- baddeleyite-type hafnium(IV) oxide, pair made of a H interstitial and a substitutional Si impurity at the Hf site, total spin moment of 1 μB in the 0 charge state and 0 μB in the -1 charge state: DFT-HSE06 (remark: one charge is never the lowest (negative U); one vibration describes it poorly; such values missed their lab check) Huang–Rhys factor in charge state 0, starting from the geometry of charge state -1 18, ħω_eff, charge state q = 0, along the 0/-1 configuration coordinate 128 meV, Huang–Rhys factor in charge state -1, starting from the geometry of charge state 0 48, ħω_eff, charge state q = -1, along the 0/-1 configuration coordinate 54 meV